First-principles data

HSE06 hybrid DFT gives tetragonal NdNiSi3 (#107) a net magnetic moment μ of 0.67 μB per atom.